Calculated properties

According to r²SCAN, Sn₃V₂Ti₃ (space group P6₃/mcm) has a density ρ of 6.85 g/cm³, a cohesive energy (E_coh) of 4.44 eV/atom and a N(EF) of 0.49 per eV per atom.
According to r²SCAN, RuAl3Si2 (space group I4cm) has a density ρ of 4.26 g/cm³, a formation energy ΔEcp relative to the most competing phases of 64 meV/atom, a cohesive energy (E_coh) of 4.74 eV/atom and a N(EF) of 0.15 per eV per atom.
At the r²SCAN level, TaOF₃ (space group Cmcm) shows a density ρ of 6.35 g/cm³, a formation energy ΔEcp relative to the most competing phases of -36 meV/atom and a cohesive energy (E_coh) of 6.11 eV/atom.
At the GGA-PBE level, B2 PdCa shows a density ρ of 5.50 g/cm³, a formation energy ΔEcp relative to the most competing phases of -10 meV/atom, a cohesive energy (E_coh) of 3.47 eV/atom and a N(EF) of 0.37 per eV per atom.